r2SCAN meta-GGA run on Sc8CN3S3 (R-3m) finished: colour CIELAB (L*) = 57, colour CIELAB (a*) = -7, colour CIELAB (b*) = 1, colour CIELAB (C*) = 7
r2SCAN meta-GGA run on MgAu4Zn2 (I4/mmm) finished: states at Fermi level with spin-orbit coupling = 0.27 per eV per atom
r2SCAN meta-GGA run on Zn3NiTi2 (P6/mmm) finished: permittivity at 633 nm (ε1) = -4.0, permittivity at 633 nm (ε2) = 22
r2SCAN meta-GGA run on RhMgEu (P-62m) finished: formation energy = -0.44 eV per atom
r²SCAN+U run on Co3(PO4)4 (P21/c) finished: nearest neighbours (P–O) = 1.51 Å, nearest neighbours (Co–O) = 1.81 Å
r²SCAN+rVV10 shifted to the HSE06 gap run on PuEr2Cs2S6 (C2/m) finished: refractive index at 589 nm (nearly perpendicular to the ab plane) = 2.10, refractive index at 589 nm (at 34° from a) = 2.33, refractive index at 589 nm (at 34° from b) = 2.39
r²SCAN with spin–orbit coupling run on KCs3Po2O6 (P-3m1) finished: valence spin splitting = 0.00 meV, valence spin splitting coefficient α = 0.00 eV Å, conduction spin splitting = 0.00 meV, conduction spin splitting coefficient α = 0.00 eV Å
r2SCAN meta-GGA run on Ba2Ir2Al3 (C2/m) finished: volume = 23.4 Å³ per atom